[r2SCAN with HSE06 band edges] monoclinic Cu₂HfSe₃ (space group C2/m), point defect Gd_Cu, site multiplicity 4, Wyckoff letter i, coordinates 0.29, 0, 0.56 (remark: 4f levels left out): transition level below conduction band (+2/+1) = 0.23 eV, transition level above valence band (+1/0) = 1.21 eV, transition level below conduction band (+1/0) = 0.06 eV
[r2SCAN+rVV10 with HSE06 band edges] orthorhombic ordered CdTe₀.₇₅S₀.₂₅ (space group Pmn2₁), point defect V_S: transition level above valence band (+2/0) = 0.51 eV, transition level below conduction band (+2/0) = 1.13 eV
[r2SCAN] Ba2InGaO5 (space group Imma), (110) surface, ending in half a plane of InO over Ba, from the bulk band edges: ionization potential = 4.22 eV
[r2SCAN+rVV10] trigonal ThPo₂ (space group P3̄m1): energy of formation = -1.02 eV per atom